Simulation summary

rev-vdW-DF2 gives the surface reaction Ru(cyclo[CH2CHCHCHCHCH])(CO)3_ads → Ru(CO)3_ads + cyclo[CH2CHCHCHCHCH]_ads on Ru(10-15) a Ru-C distance in the transition state (breaking bond) of 2.59 Å, a magnitude of the transition state's imaginary frequency (rigid slab) of 175 cm-1, a net Bader charge on the adsorbate in the transition state of -1.28 e and a zero-point correction to the forward barrier of 0.01 eV.